According to r2SCAN+rVV10, a C atom (bonded to 3 H and Al; one of 2 alike) of intact adsorbed AlMe2(OiPr) on bare Al(111) (coverage 0.91 per nm²) has a shortest bond length C-H of 1.09 Å, a longest bond length C-H of 1.10 Å, a bond length C-Al of 1.97 Å and a height above the adsorbate-free surface's top heavy atom of 3.5 Å.

According to r2SCAN+rVV10, a C atom (in C2H6Al; bonded to 3 H and Al; one of 2 alike) of the adsorbed product of the step AlMe3 → AlMe2* + Me* on clean TiN(100) slab (θ = 0.86 nm⁻²) (remark: the program warned about the relaxation's electronic state; the product may have lower forms) has a shortest bond length C-H of 1.09 Å, a longest bond length C-H of 1.10 Å, a bond length C-Al of 1.99 Å and a height above the adsorbate-free surface's top heavy atom of 2.7 Å.

According to r2SCAN+rVV10, a C atom (in C7H9; bonded to 3 H and C) of the adsorbed product of the step Ru(EtCp)2 → Ru(EtCp)* + EtCp* on adsorbate-free Ir (111) facet (θ = 0.98 nm⁻²) (remark: the product may have lower forms) has a shortest bond length C-H of 1.09 Å, a longest bond length C-H of 1.10 Å, a bond length C-C of 1.52 Å and a height above the adsorbate-free surface's top heavy atom of 3.4 Å.

At the r2SCAN+rVV10 level, a C atom (bonded to 3 H and N; one of 10 alike) of intact adsorbed Ta(NMe2)5 on amorphous HfO2 with 6.7 OH per nm² (coverage 0.84 per nm²) (remark: one small patch, and a learned potential made the glass; a bond of the surface opens) shows a shortest bond length C-H of 1.09 Å, a longest bond length C-H of 1.10 Å, a bond length C-N of 1.48 Å and a height above the adsorbate-free surface's top heavy atom of 0.8 Å.

According to r2SCAN+rVV10, a C atom (in C4H13N2OTi; bonded to 3 H and N; one of 4 alike) of the adsorbed product of the step O-Ti(NMe2)3* + H2O → O-Ti(NMe2)2(OH)* + HNMe2 (earlier: Ti(NMe2)4 binds at O-H and loses NMe2 as HNMe2) on a-InGaZnO4 with OH coverage of 6.9 nm⁻² (θ = 0.86 nm⁻²) (remark: one small patch, and a learned potential made the glass; the surface is metastable, as it has a lower form; the product may have lower forms) has a shortest bond length C-H of 1.09 Å, a longest bond length C-H of 1.10 Å, a bond length C-N of 1.45 Å and a height above the adsorbate-free surface's top heavy atom of 3.5 Å.

According to r2SCAN+rVV10, a C atom (bonded to 2 H, N and C; one of 4 alike) of intact adsorbed Hf(NEtMe)4 on clean C54-TiSi2(001) (θ = 0.64 nm⁻²) (remark: the thin slab distorts; the surface is metastable, as it has a lower form) has a shortest bond length C-H of 1.09 Å, a longest bond length C-H of 1.10 Å, a bond length C-N of 1.46 Å, a bond length C-C of 1.53 Å and a height above the adsorbate-free surface's top heavy atom of 5.6 Å.

At the r2SCAN+rVV10 level, a C atom (bonded to 3 H and C; C-C 1.53 Å) of intact adsorbed ZnEt2 on bare (10-10) β-Si3N4 (θ = 0.76 nm⁻²) (remark: at best metastable, as a reacted form is lower) shows a shortest bond length C-H of 1.09 Å, a longest bond length C-H of 1.10 Å and a height above the adsorbate-free surface's top heavy atom of 3.2 Å.

According to r2SCAN+rVV10, a C atom (bonded to 3 H and Si) of intact adsorbed SiMeCl3 on adsorbate-free Mo (110) facet (θ = 0.89 nm⁻²) (remark: at best metastable, as a reacted form is lower) has a shortest bond length C-H of 1.09 Å, a longest bond length C-H of 1.10 Å, a bond length C-Si of 1.83 Å and a height above the adsorbate-free surface's top heavy atom of 3.7 Å.

According to r2SCAN+rVV10, a C atom (in C2H6Pt; bonded to 3 H and Pt, and to Ni of the surface) of reacted Pt(MeCp)Me3 (split into C2H6Pt (on Ni and Si), C6H7 (on Ni and Si) and CH3 (on Si)) on clean NiSi(010) (Pnma setting, b the shortest axis) (θ = 0.89 nm⁻²) (remark: the thin slab distorts; the surface is metastable, as it has a lower form; other products may be lower) has a shortest bond length C-H of 1.09 Å, a longest bond length C-H of 1.12 Å, a bond length C-Pt of 2.19 Å, a bond length C-Ni (to the surface) of 2.27 Å and a height above the adsorbate-free surface's top heavy atom of 2.5 Å.

According to r2SCAN+rVV10, a C atom (bonded to 2 H, C and Ga; C-C 1.53 Å, C-Ga 1.99 Å; one of 2 alike) of intact adsorbed GaEt3 on clean GaAs(110) slab (θ = 0.74 nm⁻²) (remark: at best metastable, as a reacted form is lower) has a shortest bond length C-H of 1.09 Å, a longest bond length C-H of 1.10 Å and a height above the adsorbate-free surface's top heavy atom of 3.1 Å.

According to r2SCAN+rVV10, a C atom (bonded to 3 H and C) of intact adsorbed acetic acid on adsorbate-free Pt (111) facet (θ = 0.94 nm⁻²) has a shortest bond length C-H of 1.08 Å, a longest bond length C-H of 1.09 Å, a bond length C-C of 1.49 Å and a height above the adsorbate-free surface's top heavy atom of 4.6 Å.

At the r2SCAN+rVV10 level, a C atom (bonded to 3 H and N; C-N 1.45 Å; one of 6 alike) of intact adsorbed Sn(NMe2)4 on (2×1)-reconstructed Si(100) surface with each dimer atom capped by one F (θ = 0.85 nm⁻²) (remark: at best metastable, as a reacted form is lower) shows a shortest bond length C-H of 1.09 Å, a longest bond length C-H of 1.10 Å and a height above the adsorbate-free surface's top heavy atom of 3.8 Å.